Simulation summary

Compound & System & Functional & Remark & Core-level S 2p3/2 binding-energy shift (relative to S bonded to H and C in gaseous EtSH, after adding the adsorbate-free surface's work function) [eV] \\
\hline
bare Ru(0001) & S atom (in C2H5S; bonded to C, and to 3 Ru of the surface) of the adsorbed product of the step EtSH → SEt* + H* (EtSH dissociates at a bond to H), coverage 0.99 per nm² & RPBE ΔSCF on r²SCAN+rVV10 geometries & not checked against measurements; the product may have lower forms & -1.45 \\